Computed values

r2SCAN+rVV10 run on wurtzite-phase Al0.67Sc0.33N (0001) layer between two grounded Ti-terminated TiN (111) contacts, 8 cation planes thick, ordered alloy with zigzag chains of the rarer cation, rock-salt TiN strained to fit the film, abrupt single-domain model, with Al in place of all the outermost cations at its top interface, polarized toward the top interface, at the interface that the polarization points toward (remark: not checked against measurements; the electrode is strained by up to 5.6%) finished: density of atomic contacts across the interface between film-side Al and electrode-side Ti = 21.7 per nm², length of the shortest contact between aluminum in the film and titanium in the electrode = 2.79 angstrom, mean interfacial bond length between film Al and electrode Ti = 2.99 angstrom